Simulation summary

[PBEsol+U] Ba2CrSbO6 [Fm-3m], +1.5% biaxial strain in the (111) plane: magnetic moment = 0.3 μB per atom
[r2SCAN] MnF2Cl2 [P2/c], at 4.5 GPa: magnetic moment = 0.6 μB per atom